DFT results

1. VPt4Si5 (P3m1), (0001) plane strained biaxially by +2.4%: HSE computed band gap 0.0 eV
2. MnRh2Pd6 (C2/m): GGA-PBEsol (remark: not the ground state) computed band gap 0.0 eV
3. Ni2AgSn6 (C2/m): r²SCAN computed band gap 0.0 eV
4. Cs3OsO4 (I4/mmm): TM computed band gap 0.0 eV
5. Al3In3P2N3Sb (Pmm2), under biaxial strain of +1% in the (100) plane, other dimensions fixed: AM05 computed band gap 0.0 eV
6. PF3 (Ama2), under an applied pressure of 4 GPa: GW (G0W0@r2SCAN) computed band gap 9.8 eV
7. C6H5ClN2O2 (Pc), under an applied pressure of 0.5 GPa: rev-vdW-DF2 computed band gap 1.3 eV
8. PbHfS3 (R-3): rMS-RPBEl computed band gap 1.3 eV